DFT results

Within harmonic transition-state theory on optB88-vdW//rev-vdW-DF2, Ta(NH2)Br* → Ta(NH2)* + Br* on the N-terminated ε-TaN(10-11) surface (remark: the same calculation in rev-vdW-DF2 missed its lab check on barriers) is found to have a log10 of the forward rate constant in s⁻¹ (200 °C) of 7.2, a log10 of the forward rate constant in s⁻¹ (300 °C) of 8.3, a log10 of the forward rate constant in s⁻¹ (400 °C) of 9.1 and a log10 of the backward rate constant in s⁻¹ (300 °C, per site at unit coverages) of 9.6.

the reaction Si2H6* → 2 SiH3* on Mo(110) precovered with 2.9 (CH3)3CN per nm² (1.75 nm² cell) was studied in harmonic transition-state theory on RPBE//rev-vdW-DF2 (remark: it may split as it lands; the path may rise further; only an estimate, as no saddle converged; the reactant is unbound in this method, so this means little), where its log10 of the forward rate constant in s⁻¹ (200 °C) equals 2.4, its log10 of the forward rate constant in s⁻¹ (300 °C) equals 4.0 and its log10 of the forward rate constant in s⁻¹ (400 °C) equals 5.0.

Cu(111): cyclo[CH2CH2CH2CHCH]* → cyclo[CH2CH2CHCHCH]* + H* was studied in harmonic transition-state theory on RPBE//rev-vdW-DF2 (remark: the reactant is unbound in this method, so this means little), where its log10 of the forward rate constant in s⁻¹ (200 °C) equals -0.5, its log10 of the forward rate constant in s⁻¹ (300 °C) equals 1.9 and its log10 of the forward rate constant in s⁻¹ (400 °C) equals 3.6.

Within harmonic transition-state theory on RPBE//rev-vdW-DF2, cyclo[C(CH2CH3)(O)CHCHCHCH](ad) → C5H4Et(ad) + O(ad) on ruthenium (0001) is found to have a log10 of the forward rate constant in s⁻¹ (200 °C) of 11.1, a log10 of the forward rate constant in s⁻¹ (300 °C) of 11.5, a log10 of the forward rate constant in s⁻¹ (400 °C) of 11.7 and a log10 of the backward rate constant in s⁻¹ (300 °C, per site at unit coverages) of -0.1.

Within harmonic transition-state theory on rev-vdW-DF2, the dissociation of adsorbed CH2CC into adsorbed CHCC and H on Rh(211) (remark: this method missed its lab check on barriers) is found to have a log10 of the forward rate constant in s⁻¹ (200 °C) of 4.6, a log10 of the forward rate constant in s⁻¹ (300 °C) of 6.1, a log10 of the forward rate constant in s⁻¹ (400 °C) of 7.2 and a log10 of the backward rate constant in s⁻¹ (300 °C, per site at unit coverages) of 7.1.

Within harmonic transition-state theory on optB88-vdW//rev-vdW-DF2, the dissociation of adsorbed WO2(C2H5)Cl into adsorbed WO2(C2H4)Cl and H on W(110) (remark: the same calculation in rev-vdW-DF2 missed its lab check on barriers) is found to have a log10 of the forward rate constant in s⁻¹ (200 °C) of 2.8, a log10 of the forward rate constant in s⁻¹ (300 °C) of 4.4, a log10 of the forward rate constant in s⁻¹ (400 °C) of 5.6 and a log10 of the backward rate constant in s⁻¹ (300 °C, per site at unit coverages) of -0.6.

the reaction NbCp(CO)3* → NbCp(CO)2* + CO* on Si-terminated NbSi2(10-12) was studied in harmonic transition-state theory on RPBE//rev-vdW-DF2 (remark: the surface itself rearranges; the barrier may be too low, as DFT didn't follow the whole path; the barrier may be far too high, as the path may not begin at the reactant's lowest pose; an earlier saddle may be higher), where its log10 of the forward rate constant in s⁻¹ (200 °C) equals 10.3, its log10 of the forward rate constant in s⁻¹ (300 °C) equals 10.8 and its log10 of the forward rate constant in s⁻¹ (400 °C) equals 11.2.

Within harmonic transition-state theory on RPBE//rev-vdW-DF2, CH3C(CH)OH(a) → CH3C(CH)O(a) + H(a) on the Si-terminated (111) face of CoSi2 is found to have a log10 of the forward rate constant in s⁻¹ (200 °C) of 9.4, a log10 of the forward rate constant in s⁻¹ (300 °C) of 10.1, a log10 of the forward rate constant in s⁻¹ (400 °C) of 10.5 and a log10 of the backward rate constant in s⁻¹ (300 °C, per site at unit coverages) of 3.2.

surface decomposition of SiCl4* to SiCl3* + Cl* on the Si termination of tetragonal-phase MoSi2(112) was studied in harmonic transition-state theory on r2SCAN+rVV10//rev-vdW-DF2 (remark: the same calculation in rev-vdW-DF2 missed its lab check on barriers), where its log10 of the forward rate constant in s⁻¹ (200 °C) equals 2.5, its log10 of the forward rate constant in s⁻¹ (300 °C) equals 4.3, its log10 of the forward rate constant in s⁻¹ (400 °C) equals 5.5, its log10 of the backward rate constant in s⁻¹ (300 °C, per site at unit coverages) equals -9.3 and its log10 of the reaction probability per collision from the gas (300 °C) equals -8.1.

the dissociation of cyclo[CH2CH2CH2CH2CH2]* into cyclo[CH2CH2CH2CH2CH]* and H* on the Si-terminated IrSi(011) surface (axes b < a < c) was studied in harmonic transition-state theory on rev-vdW-DF2 (remark: this method missed its lab check on barriers), where its log10 of the forward rate constant in s⁻¹ (200 °C) equals 3.2, its log10 of the forward rate constant in s⁻¹ (300 °C) equals 4.7, its log10 of the forward rate constant in s⁻¹ (400 °C) equals 5.8, its log10 of the backward rate constant in s⁻¹ (300 °C, per site at unit coverages) equals 1.0 and its log10 of the reaction probability per collision from the gas (300 °C) equals -7.1.

the splitting of branched (star) C4* into C* and CCC* on Mo3Si(110) terminated by Si atoms (star-C4: three bare carbon atoms around a fourth) was studied in harmonic transition-state theory on rev-vdW-DF2 (remark: this method missed its lab check on barriers; the surface itself rearranges), where its log10 of the forward rate constant in s⁻¹ (200 °C) equals 10.3, its log10 of the forward rate constant in s⁻¹ (300 °C) equals 10.8, its log10 of the forward rate constant in s⁻¹ (400 °C) equals 11.2 and its log10 of the backward rate constant in s⁻¹ (300 °C, per site at unit coverages) equals 7.4.

the reaction CNH* → NH* + C* on Si-terminated PtSi(011) (axes b < a < c) was studied in harmonic transition-state theory on rev-vdW-DF2 (remark: this method missed its lab check on barriers; the surface itself rearranges), where its log10 of the forward rate constant in s⁻¹ (200 °C) equals -11.6, its log10 of the forward rate constant in s⁻¹ (300 °C) equals -7.6, its log10 of the forward rate constant in s⁻¹ (400 °C) equals -4.8 and its log10 of the backward rate constant in s⁻¹ (300 °C, per site at unit coverages) equals 2.0.